Computed values

Task: estimate the PET-OMat-S (machine-learned potential) result for K2LiBiCl6 [P4/mmm] (remark: without LO-TO splitting).
Answer: highest-frequency Γ mode without LO–TO splitting 245 1/cm

Q: What does PBEsol give for CsKCl2 [R-3m] (+1% biaxial strain in the (0001) plane) (remark: without LO-TO splitting)?
A: The highest-frequency Γ mode without LO–TO splitting is 139 1/cm.

Q: What does rigid-ion Morse (force field) give for Zn₂SnSiO₆ [No. 146] (remark: without LO-TO splitting)?
A: The highest-frequency Γ mode without LO–TO splitting is 860 1/cm.

Q: What does PBE+D3(BJ) give for GaAlP2 [R3m] (remark: without LO-TO splitting)?
A: The highest-frequency Γ mode without LO–TO splitting is 445 1/cm.